Simulation summary

Calculations on BaCaNb₂O₆ (space group P4/mmm) (+1.5% biaxial strain in the (110) plane) with PW91 yield a DOS within ~0.2 eV of EF of 0.259 states/eV per atom.
With PBEsol, we obtain for Ba₂Cu₂PSb (space group P-6m2) (+1% biaxial strain in the (0001) plane) a (0001) out-of-plane strain of -0.956 %.
Calculations on InGa₂As₂Sb (space group I-4m2) (+2.4% shear strain between [110] and [001]) with PBEsol yield a lowest zone-centre optic mode frequency (negative when imaginary) of 52.69 1/cm.
Calculations on GaAlN₂ (space group Cm) with LDA yield a calculated Eg (direct) of 3.240 eV.
Calculations on Li₄CoCuIn₂ (space group R3m) (-0.75% biaxial strain in the (11-20) plane) with MACE-MPA-0 (machine-learned potential) yield a cell volume per atom of 15 Å³/atom.
With PBEsol, we obtain for Ga3AlAs4 (space group Amm2) (+4.5% shear strain between [100] and [010]) (remark: without LO-TO splitting) a highest phonon wavenumber at q = 0 (without LO–TO splitting) of 361 1/cm.
With PBE, we obtain for SnSiGe₂O₈ (space group P2/m) (+1.12% shear strain between [001] and [010]) (remark: without LO-TO splitting) a highest phonon wavenumber at q = 0 (without LO–TO splitting) of 814 1/cm.
With PBE, we obtain for In₂GaAl₃N₆ (space group P3m1) (remark: doubtful) a static εr of 11.
With PBE, we obtain for Co₃NiSi₈ (space group Pm-3m) (at 16 GPa) a cell volume per atom of 12 Å³/atom.
With PET-MAD-S 1.6 (machine-learned potential), we obtain for Ge2SSe3 (space group C2) (remark: without LO-TO splitting) a highest phonon wavenumber at q = 0 (without LO–TO splitting) of 357 1/cm.
Calculations on Li5Sb (space group R32) (+0.8% biaxial strain in the (0001) plane) with PBE yield a cell volume per atom of 19 Å³/atom.
Calculations on tungsten triselenide (WSe₃) (space group P4/ncc) (-0.5% biaxial strain in the (001) plane) with PET-MAD-S 1.6+D3(BJ) (machine-learned potential) (remark: doubtful: it relaxed to a cell whose proportions differ from the given one's by over 8%) yield a cell volume per atom of 27 Å³/atom.
With LDA, we obtain for Ta₅MoC₃N₃ (space group P3m1) (+2% uniaxial strain along [11-20], other dimensions held) a DOS within ~0.4 eV of EF of 0.363 states/eV per atom, a strain-induced change in total energy of 8.494 meV per atom and a σ (uniaxial, tension positive) of 12.43 GPa.
Calculations on CsTlSnF₆ (space group P3m1) with HSE06 yield a calculated Eg (direct) of 6.397 eV.
With PBEsol, we obtain for ZrTi₃O₈ (space group P2/m) (-3% biaxial strain in the (010) plane) a strain-induced change in total energy of 23.32 meV per atom and a mean biaxial stress (tension positive) of -11.77 GPa.
Calculations on Sr₂Ag₂AsPb (space group P-6m2) with PET-MAD-S 1.6 (machine-learned potential) yield a cell volume per atom of 28 Å³/atom.
With PBE0@PBE, we obtain for MgZn5O6 (space group P31m) (+2% biaxial strain in the (10-10) plane, other dimensions held) a calculated bandgap of 3.4 eV.
Calculations on GaAl₂As₃ (space group P3m1) (+1.2% biaxial strain in the (0001) plane) with PBEsol yield a cell volume per atom of 23 Å³/atom.
With PBEsol, we obtain for Sb₂WO₆ (space group Aea2) (-2% biaxial strain in the (010) plane) (remark: doubtful) a conduction-band effective mass of 0.94 m_e.
Calculations on GaSc₂B₃Sb₆ (space group P3m1) with PBEsol yield a ΔEf of 0.2 eV atom⁻¹.
With PBE, we obtain for AlGaV₂Se₈ (space group C2) (-0.75% biaxial strain in the (001) plane) (remark: doubtful: the gap is so narrow that the bands may be crossed or inverted) a calculated Eg (direct) of 0.132 eV.
With r2SCAN, we obtain for Zr2Zn (space group I4/mmm) a DOS within ~0.2 eV of EF of 0.951 states/eV per atom and an average Fermi velocity of 3.453 10⁵ m/s.
With LDA, we obtain for zirconium tetrabromide (ZrBr₄) (space group P2/c) (on the lattice of ZrCl4) a calculated Eg (direct) of 2.301 eV.
Calculations on AgCuAl (space group Imm2) (at 6 GPa) with MACE-MPA-0 (machine-learned potential) (remark: doubtful: it relaxed to a cell whose proportions differ from the given one's by over 8%) yield a cell volume per atom of 14 Å³/atom.